Simulation summary

| Crystal | Space group | Case | Theory | Remark | Apparent carrier density from the size of the mean Hall coefficient at 295 K [×10²² cm⁻³] | Hall mobility at 295 K per nm of mean free path [cm²/(V s)] |
|---|---|---|---|---|---|---|
| HfAu | P4/nmm | r2SCAN structure | r2SCAN + SOC + Boltzmann transport with a constant mean free path | the same calculation in r2SCAN missed its lab check | 6.02 | 0.694 |